Computed values

Compound, Case, Theory, Remark, Electron barrier Φe at the interface with negative bound polarization charge [eV], n-type SBH (polarization into the interface) [eV], Hole barrier height for polarization directed away from the interface [eV], Hole Schottky barrier height with polarization pointing toward the interface [eV]
"shorted TiN/KNbO3/TiN ferroelectric capacitor (tetragonal P4mm film, all layers (001)-oriented)", "17 cation planes thick, ending in KO, rock-salt TiN strained to fit the film, started as one domain, polarity named as it started", r2SCAN+rVV10, "the same calculation in HSE06 missed its lab check; the electrode is strained by up to 6.0%; the film split into two opposed domains, so its polarization and field are only means; carriers spilled into the film in r2SCAN+rVV10, so barriers and fields reflect a pinned band edge, not the interface; rough, as the potential in the film isn't linear", -0.49, -0.47, 2.43, 2.41